DFT results

According to DFT (r2SCAN), ordered NaLiSe0.5S0.5 [P4mm, #99] has a zz component of the S electric-field-gradient tensor in its principal axis system of -0.035 ×10²¹ V/m², an EFG asymmetry (S) of 0.00, an unsigned quadrupole coupling constant (QCC) of S of 0.059 MHz and a highest pure quadrupole resonance frequency of sulfur of 0.030 MHz.